Computed values

Crystal & Symmetry & Method & Remark & Result \\
\hline
In$_3$AlSbAs$_3$ & #160 & r2SCAN+D3(BJ)-ATM & - & hole effective mass m$_h$* harmonically averaged over directions 0.079 mₑ \\
GaAl$_3$InBAs$_6$ & #8 & DFT-HSE06 & - & hole effective mass m$_h$* harmonically averaged over directions 0.249 mₑ; E$_{mix}$ (ref. GaAl$_4$BAs$_6$ and GaIn$_4$BAs$_6$, both Cm) 18.54 meV/atom \\
Zn$_3$Se$_2$Te & #21 & DFT-PBEsol & - & hole effective mass m$_h$* harmonically averaged over directions 0.205 mₑ; polycrystalline shear modulus in the Voigt-Reuss-Hill approximation 26.88 GPa; polycrystalline Young's modulus (Hill) 70.06 GPa; VRH Poisson's ratio 0.303; aggregate compressional wave velocity V$_P$ 4.149 km/s \\
KTl$_2$TaSe$_4$ & #121 & DFT-PBEsol & - & hole effective mass m$_h$* harmonically averaged over directions 0.516 mₑ; polycrystalline shear modulus in the Voigt-Reuss-Hill approximation 5.41 GPa; polycrystalline Young's modulus (Hill) 14.95 GPa; C$_{11}$ 52.92 GPa; C$_{12}$ 9.59 GPa; C$_{13}$ 9.06 GPa \\
YMoN$_3$ & #26 & DFT (LDA) & - & hole effective mass m$_h$* harmonically averaged over directions 1.132 mₑ \\
Na$_2$Pb$_2$S$_3$ & #12 & mTASK & doubtful & hole effective mass m$_h$* harmonically averaged over directions 0.534 mₑ \\
LaYTl2TeS3 & Pm & DFT (LDA) & - & hole effective mass m$_h$* harmonically averaged over directions 0.435 mₑ \\
Zn$_6$S$_2$SeTe$_3$ & #156 & DFT-PBEsol & doubtful: the gap is so narrow that the bands may be inverted & hole effective mass m$_h$* harmonically averaged over directions 0.215 mₑ \\
Na2ZnGeTe4 & I-4 & PBEsol+D3(BJ) & - & hole effective mass m$_h$* harmonically averaged over directions 0.366 mₑ \\
SnSeS4 & P2/m & rVV10 & doubtful & hole effective mass m$_h$* harmonically averaged over directions 0.561 mₑ \\
Ca2ThS4 & Cmmm & DFT-PBEsol & doubtful & hole effective mass m$_h$* harmonically averaged over directions 1.305 mₑ \\
CsKPdH$_2$ & #107 & DFT-r2SCAN & - & hole effective mass m$_h$* harmonically averaged over directions 1.797 mₑ \\